1. Mg2Rh3Si in Cmmm, neutral Mg vacancy (next to 4 Mg, 8 Rh and 2 Si), 36-atom cell: r2SCAN meta-GGA mean outward relaxation of the nearest neighbours around the defect -0.026 Å, max. displacement of host atoms 0.067 Å
2. hexagonal Fe₆SiGe₂ in P-62m, (10-10) face, 11.2 Å slab: DFT (PBEsol) magnetic moment 1.39 Bohr magnetons per atom
3. monoclinic Pd₂PtAu₇Ag in Cm: PET-OMat-S (machine-learned potential) ΔE_f -0.07 eV per atom
4. cubic UCo in I2₁3, Ni substituting for Co (Ni(Co)), 1 out of 16: r2SCAN meta-GGA substitution energy -0.03 eV
5. orthorhombic Sr₅Bi₃O in Fmmm, neutral missing Sr atom (v(Sr)) (site 3 of 3), 36-atom host supercell: r2SCAN meta-GGA electronic density of states near the Fermi level (within about 0.4 eV) 0.199 states/eV per atom
6. monoclinic TiMoReS₆ in Cm: HSEsol computed band gap E_g 0.00 eV
7. orthorhombic LaNiSnSi in Cmcm, (001) face, 8.6 Å slab: SOGGA workfunction 3.86 eV
8. hexagonal ScGaO₃ in P6₃/mmc, neutral H interstitial defect (Hᵢ), 30-site supercell, all Δμ = 0 relative to the elemental phases: MACE-MPA-0 (machine-learned potential) defect formation enthalpy ΔH_f 0.00 eV
9. L12 PtNi₃ in Pm-3m, Cu substituting for Pt (Cu(Pt)), 1 out of 8: DFT (PBEsol) electronic density of states near the Fermi level (within about 0.4 eV) 1.491 states/eV per atom, electron spin polarization in an energy window around E_F -50.17 %, net μ_spin per cell 17.46 μB, maximum site-projected spin moment 0.667 μB
10. rhombohedral Sc₃O in R-3c, (10-10) face, 8.1 Å slab: DFT (PBEsol) electronic density of states near the Fermi level (within about 0.2 eV) 1.232 states/eV per atom
11. monoclinic Hf₄Pt₃Au in Pm, Pd substituting for Au (Pd(Au)), 1 out of 4: DFT (PBEsol) electronic density of states near the Fermi level (within about 0.4 eV) 0.663 states/eV per atom
12. La6GeSe5 in C2/m: r2SCAN meta-GGA separation of the closest pair of atoms 3.014 Å
13. monoclinic Sn₂Zr₃Se₈ in C2/m, (110) face, 20.0 Å slab: HSE06 hybrid DFT VBM depth below vacuum 5.61 eV
14. rock salt hafnium nitride, Li substituting for Hf (Li(Hf)), doped with 6.25% lithium: M06-SX electronic density of states near the Fermi level (within about 0.4 eV) 0.222 states/eV per atom
15. tetragonal Ba₂SrIn in P4mm, neutral Ba on the In site (Ba(In)), 32-atom host supercell: r2SCAN meta-GGA electronic density of states near the Fermi level (within about 0.4 eV) 1.151 states/eV per atom
16. cubic PdIn₂ in Fm-3m, (111) face, 14.7 Å slab: HSE06 hybrid DFT (remark: doubtful: it includes the strain energy of another functional's geometry) surface energy γ 0.79 J/m2
17. tetragonal YbFe₂Ge₂ in I4/mmm, (100) face, 7.7 Å slab: r2SCAN meta-GGA (remark: 4f moments left out) magnetic moment 0.79 Bohr magnetons per atom
18. monoclinic LaTiNbO₆ in C2, F substituting for O (F(O)) (site 2 of 6), 1 out of 24: r2SCAN meta-GGA substitution energy 0.05 eV
19. LaRh2Si2N in I4/mmm, (100) surface, 8.0 Å film: WC workfunction 3.75 eV
20. RuIr3 in R-3m, (11-20) surface, 6.7 Å film: TM workfunction 4.60 eV
21. hexagonal Zr₃Ir₂RhAl₃ in P-62m: DFT (PBEsol) ΔE_f -0.90 eV per atom
22. rhombohedral GeBi₂Te₄ in R-3m, Rh substituting for Ge (Rh(Ge)), 1 out of 4: rVV10 computed highest occupied to lowest unoccupied eigenvalue gap 0.000 eV
23. cubic TiCoNiZn in F-43m: DFT (PBEsol) electronic density of states near the Fermi level (within about 0.2 eV) 0.872 states/eV per atom, average Fermi velocity 2.752 10⁵ m/s
24. tetragonal Cs₂AuH₅ in I4mm, Rb substituting for Cs (Rb(Cs)), 1 out of 8: r2SCAN meta-GGA a 6.237 Å, lattice constant c 9.341 Å, avg. dopant–NN distance (10 neighbors) 3.162 Å, volume change per atom -1.813 %
25. Y8ZnAl2 in P-1, Sr substituting for Y (next to 2 Al, 10 Y and 1 Zn), 1 in 24: HSE06 hybrid DFT electronic density of states near the Fermi level (within about 0.4 eV) 0.763 states/eV per atom
26. orthorhombic ScPtZn in Cmcm, neutral Zn self-interstitial (Znᵢ), 36-atom host supercell: DFT (PBEsol) electronic density of states near the Fermi level (within about 0.4 eV) 0.463 states/eV per atom
27. HfZr2TaS8 in C2/m, P substituting for S (site 3 of 4), 1 in 16: r2SCAN+D3(BJ) a 23.89 Å, unit-cell parameter b 3.574 Å, lattice constant c 6.213 Å, avg. dopant–NN distance (3 neighbors) 2.557 Å, volume change per atom -1.441 %
28. monoclinic Cd₄HgSeTe₄ in Cm, (010) face, 6.8 Å slab: DFT (PBEsol) computed band gap E_g 1.28 eV
29. VGe2O6 in C2/c, (001) surface, 5.2 Å film: HSE12s magnetic moment 0.11 Bohr magnetons per atom
30. orthorhombic LaPdZn₂Si in Imm2, In substituting for Si (In(Si)), doped with 11.1% indium: r2SCAN meta-GGA a 4.313 Å, unit-cell parameter b 4.359 Å, lattice constant c 10.16 Å, avg. dopant–NN distance (5 neighbors) 2.696 Å, volume change per atom 1.528 %
31. Na2Li2HfO4 in C2/m, neutral O vacancy (4-fold site), 27-atom cell: evGW0@PBEsol computed widest gap in the density of states around E_F 2.898 eV, computed highest occupied to lowest unoccupied eigenvalue gap 1.886 eV
32. L10 NbIr, Sb substituting for Nb (Sb(Nb)), 1 out of 16: DFT (PBEsol) substitution energy 0.93 eV